DFT results

Hf2TiZrO8 (P-42m) by LAK (remark: doubtful: it includes the strain energy of another functional's geometry) => energy of mixing from Hf3ZrO8 and Ti3ZrO8 in the P-42m structure -27.36 meV/atom